Q: What does HSE06@PBE give for KLiAu2S2 [Amm2]?
A: The calculated smallest direct gap is 3.008 eV.

Task: estimate the DFT (PBEsol) result for Ge5S3Te2 [R-3m].
Answer: volume 21.6 Å³/atom

Q: What does r2SCAN0 give for Ge2SbAlTe5 [P3m1] (+2% biaxial strain in the (0001) plane, other dimensions held)?
A: The calculated smallest direct gap is 1.325 eV.

Task: estimate the DFT (LDA) result for Al2CoIr [P4/mmm].
Answer: density of states within about 0.2 eV of the Fermi level 0.369 states/eV per atom, mean Fermi velocity 3.388 10⁵ m/s and largest spin moment on one atom 0.000 μB

Q: What does DFT (PBEsol) give for CdMg3S2Se2 [Cmm2] (+1.5% biaxial strain in the (001) plane)?
A: The lattice constant a is 8.368 Å, the lattice constant b is 8.379 Å, the lattice constant c is 5.694 Å, the density is 3.389 g/cm³, the mean distance to the nearest neighbour is 2.502 Å and the shortest distance from Se to its first shell of neighbours is 2.561 Å.

Q: What does DFT (PBE) give for Ti [Im-3m] (remark: doubtful: the cell is unstable against strain in DFT)?
A: The elastic constant C11 is 92.82 GPa, the elastic constant C12 is 114.7 GPa and the elastic constant C44 is 40.98 GPa.

Q: What does PET-OMat-S (machine-learned potential) give for Ta2Ru3Al3 [Pmmm] (remark: without LO-TO splitting)?
A: The highest zone-center phonon frequency is 387 cm-1.

Task: estimate the DFT (PBEsol) result for Ni2AsSb [Cm].
Answer: volume 15.3 Å³/atom